Calculated properties

clean Si0.5Ge0.5(100)-p(2×2) with buckled dimers, Cl atom (bonded to Al, and to Si of the surface) of intact adsorbed AlMe2Cl, 0.82 nm⁻² coverage | r2SCAN ΔSCF on r2SCAN+rVV10 geometries (remark: not checked against measurements; one random arrangement of the alloy; at best metastable, as a reacted form is lower) | core-level Cl 2p3/2 binding-energy shift relative to Cl bonded to Al in gaseous AlMe2Cl: -0.87 eV | initial-state part of the Cl 2p3/2 shift (relative to Cl bonded to Al in gaseous AlMe2Cl): 1.58 eV | final-state (screening) part of the Cl 2p3/2 shift (relative to Cl bonded to Al in gaseous AlMe2Cl): -2.45 eV
amorphous Ta2O5 bearing 4.7 OH groups per square nanometer, Cl atom (bonded to Mo; accepting an H bond from O; Cl-Mo 2.36 Å) of intact adsorbed MoO2Cl2, 0.79 nm⁻² coverage | r2SCAN ΔSCF on r2SCAN+rVV10 geometries (remark: not checked against measurements; one small patch, and a learned potential made the glass; the surface is metastable, as it has a lower form) | Cl 2p3/2 binding energy minus that of Cl bonded to Mo in gaseous MoO2Cl2: -3.18 eV | Cl 2p3/2 binding-energy shift excluding final-state relaxation, relative to Cl bound to Mo in gaseous MoO2Cl2: -1.85 eV | final-state term of ΔBE(Cl 2p3/2) vs. gas-phase MoO2Cl2 (reference Cl bonded to Mo): -1.33 eV
clean (-111) face of HfO2 in the monoclinic phase, Cl atom (bonded to Ta; Cl-Ta 2.31 Å; one of 2 alike) of intact adsorbed TaCl5, 0.76 nm⁻² coverage | HSE06 ΔSCF on r2SCAN+rVV10 geometries (remark: not checked against measurements) | ΔBE Cl 2p3/2 vs. gaseous TaCl5 reference averaged over 5 Cl atoms bonded to Ta: -1.74 eV
clean anatase TiO2(101), Cl atom (in Cl2HSi; bonded to Si, and to Ti of the surface; one of 2 alike) of reacted SiHCl3 (split into Cl2HSi (on O and Ti) and Cl (on Ti)), 0.86 nm⁻² coverage | r2SCAN ΔSCF on r2SCAN+rVV10 geometries (remark: not checked against measurements; other products may be lower) | Cl 2p3/2 binding energy minus that of Cl bonded to Si in gaseous SiHCl3: -1.06 eV | Cl 2p3/2 binding-energy shift excluding final-state relaxation, relative to Cl bound to Si in gaseous SiHCl3: 0.38 eV | final-state term of ΔBE(Cl 2p3/2) vs. gas-phase SiHCl3 (reference Cl bonded to Si): -1.44 eV
(101)-oriented α-cristobalite SiO2 with a single-silanol surface concentration of 4.9 × 10¹⁴ cm⁻², Cl atom (in C2H5Cl3W; bonded to W; accepting an H bond from O; one of 3 alike) of the adsorbed product of the step O-WCl4* + BEt3 → O-WEtCl3* + BEt2Cl (earlier: WCl5 binds at O-H and loses Cl as HCl), 0.61 nm⁻² coverage | PBEsol ΔSCF on r2SCAN+rVV10 geometries (remark: not checked against measurements; the product may have lower forms) | Cl 2p3/2 binding energy minus that of Cl bonded to H in gaseous HCl: -2.60 eV
bare Si(100) in the p(2×2) buckled-dimer reconstruction, Cl atom (bonded to Si of the surface; one of 3 alike) of reacted NbCl5 (split into Cl2Nb (on Si) and 3 × Cl (on Si)), 0.85 nm⁻² coverage | HSE06 ΔSCF on r2SCAN+rVV10 geometries (remark: not checked against measurements; other products may be lower) | ΔBE Cl 2p3/2 vs. gaseous NbCl5 reference averaged over 5 Cl atoms bonded to Nb: -2.04 eV
clean 4H-SiC (11-20), Cl atom (in BCl2; bonded to B, and to Si of the surface) of reacted BCl3 (split into BCl2 (on C and Si) and Cl (on Si)), 0.93 nm⁻² coverage | PBEsol ΔSCF on r2SCAN+rVV10 geometries (remark: not checked against measurements; other products may be lower) | Cl 2p3/2 binding energy minus that of Cl bonded to B in gaseous BCl3: -0.65 eV
bare TiN(100), Cl atom (in Cl2Ti; bonded to Ti, and to Ti of the surface; one of 2 alike) of the adsorbed product of the step TiCl3* → TiCl2* + Cl* (earlier: TiCl4 dissociates at its bond to Cl), coverage 0.86 per nm² | PBEsol ΔSCF on r2SCAN+rVV10 geometries (remark: not checked against measurements; the product may have lower forms) | Cl 2p3/2 BE shift (after adding the work function of the surface without adsorbates, reference: Cl attached to Ti in TiCl4 vapor): -3.76 eV